Simulation summary

DFT (LDA) gives S4 V5 in I4/m a density of states within about 0.4 eV of the Fermi energy of 0.654 states/eV per atom. optPBE-vdW gives a neutral Cu vacancy defect in Cu1 Mo1 Ti6 in I4/mmm (32-atom supercell) a density of states within about 0.4 eV of the Fermi energy of 1.306 states/eV per atom. DFT-PBEsol predicts that the (010) face of Al1 Ga3 In1 P5 in Cm (film thickness 7.8 Å) has a CBM depth below vacuum of 4.22 eV. rev-vdW-DF2 gives the (11-20) face of Cu1 Ga2 La1 Pt4 in R-3m (film thickness 4.2 Å) (remark: doubtful) a density of states within about 0.2 eV of the Fermi energy of 0.508 states/eV per atom. BEEF-vdW gives a Re atom occupying a Cd lattice site in chalcopyrite cadmium tin phosphide in I-42d (1/10 substitution) (remark: doubtful: the moment doesn't fit the electron count, so bands are partly filled on this k-mesh) a M_tot per cell of 0.746 μ_B and a largest local spin magnetic moment μ_spin of 0.219 μ_B. DFT-PBEsol predicts that the (10-10) face of Ca2 Ga6 Y1 in P6/mmm (film thickness 19.0 Å) (remark: doubtful) has a mean nearest-neighbour (NN) spacing of 2.730 Å, a film thickness (nucleus to nucleus) of 17.82 Å and a min. internuclear distance of 2.502 Å. r2SCAN+rVV10 predicts that neutral Cu at an interstitial site in Mo3 Nb1 S1 Se7 in P3m1 (36-atom supercell) has a largest displacement of a host atom of 0.199 Å. DFT-PBEsol gives a neutral Y vacancy defect (site 2 of 2) in S2 Si1 Te3 Y6 in C2/m (pure-element reservoirs, 36-atom supercell) a ΔEf of 2.50 eV.